First-principles data

| Compound | Space group | Functional | Formation energy [eV per atom] |
|---|---|---|---|
| orthorhombic RuPt₄NiAl₄ | Amm2 | DFT (PBEsol) | -0.58 |
| cubic Rb₂KRuF₆ | Fm3̄m | SevenNet-l3i5 (machine-learned potential) | -2.42 |
| rhombohedral Mo₆AgSe₈ | R3̄ | DFT (PBEsol) | -0.50 |
| tetragonal Y₂PtZn | P4/mmm | AM05 | -0.75 |